Q: What does r²SCAN give for double perovskite Ba2O6RuY?
A: The formation enthalpy is -2.75 eV per atom.

Q: What does r²SCAN give for YSc3Ag4 in P4/mmm?
A: The formation enthalpy is -0.27 eV per atom.

Q: What does r²SCAN give for monoclinic La8RhRu3 in Cm?
A: The formation enthalpy is -0.31 eV per atom.

Task: estimate the r²SCAN+rVV10 result for monoclinic HoRb2S4Tm in P2/m.
Answer: formation enthalpy -2.18 eV per atom

Q: What does r²SCAN give for monoclinic Ge2Mn in C2/m?
A: The formation enthalpy is 0.10 eV per atom.

Task: estimate the r²SCAN+rVV10 result for monoclinic Br8KPuSr2 in P2/m.
Answer: formation enthalpy -2.13 eV per atom

Task: estimate the r²SCAN result for orthorhombic Ge2IrZn in Cmcm.
Answer: formation enthalpy -0.19 eV per atom

Task: estimate the r²SCAN+rVV10 result for CHN5O3 in Cc.
Answer: formation enthalpy 0.07 eV per atom

Q: What does r²SCAN give for rhombohedral Al5Y2Zn12 in R-3m?
A: The formation enthalpy is -0.22 eV per atom.

Task: estimate the r²SCAN+rVV10 result for PrBi in Fm-3m.
Answer: formation enthalpy -1.22 eV per atom
Experiment gives it a formation enthalpy of -47.8 kcal/mol (NaCl type).

Task: estimate the r²SCAN+rVV10 result for monoclinic CdCe2Rb3S6 in C2/m.
Answer: formation enthalpy -1.74 eV per atom

Q: What does r²SCAN give for trigonal AsIrNaO6 in P-31c?
A: The formation enthalpy is -1.17 eV per atom.

Q: What does r²SCAN+rVV10 give for Fr2TlSbBr6 in Fm-3m?
A: The formation enthalpy is -1.29 eV per atom.

Task: estimate the r²SCAN result for orthorhombic Al2Au7Zn2 in Imm2.
Answer: formation enthalpy -0.23 eV per atom

Q: What does r²SCAN give for orthorhombic GaRh5Y6 in Immm?
A: The formation enthalpy is -0.81 eV per atom.

Q: What does r²SCAN give for Bi2MgSnO6 in P21/c?
A: The formation enthalpy is -1.77 eV per atom.

Q: What does r²SCAN give for monoclinic Ga5La5Zn2 in C2/m?
A: The formation enthalpy is -0.57 eV per atom.

Task: estimate the r²SCAN result for monoclinic Mg6PdZn5 in P2/m.
Answer: formation enthalpy -0.20 eV per atom

Task: estimate the r²SCAN result for trigonal AgO6TaTe in P-31c.
Answer: formation enthalpy -1.64 eV per atom

Q: What does r²SCAN+U give for triclinic Cr14MoO24 in P-1?
A: The formation enthalpy is -2.27 eV per atom.

Q: What does r²SCAN give for monoclinic Au2Ga8Rh in C2/m?
A: The formation enthalpy is -0.19 eV per atom.

Q: What does r²SCAN+U give for Na2CoAuO4 in Amm2?
A: The formation enthalpy is -1.17 eV per atom.

Task: estimate the r²SCAN result for ScPt7 in Fm-3m.
Answer: formation enthalpy -0.55 eV per atom

Q: What does r²SCAN+U+rVV10 give for monoclinic Al2Cl8Cu in P21/c?
A: The formation enthalpy is -1.46 eV per atom.

Q: What does r²SCAN give for orthorhombic K2N3Re in Cmcm?
A: The formation enthalpy is -0.44 eV per atom.

Q: What does r²SCAN+rVV10 give for triclinic C16H8BrClF3NO in P-1?
A: The formation enthalpy is -0.26 eV per atom.

Task: estimate the r²SCAN result for monoclinic B2PdPt2 in Cc.
Answer: formation enthalpy -0.23 eV per atom

Task: estimate the r²SCAN result for tetragonal La2MgSr in P4mm.
Answer: formation enthalpy 0.00 eV per atom

Q: What does r²SCAN+rVV10 give for monoclinic AsCaKS4 in P21/m?
A: The formation enthalpy is -1.16 eV per atom.

Task: estimate the r²SCAN+U+rVV10 result for monoclinic CrF6Xe in P21/c.
Answer: formation enthalpy -1.88 eV per atom

Task: estimate the r²SCAN result for cubic BiPdTm in F-43m.
Answer: formation enthalpy -1.04 eV per atom

Task: estimate the r²SCAN result for tetragonal Lu2O5Se2Ti2 in I4/mmm.
Answer: formation enthalpy -3.05 eV per atom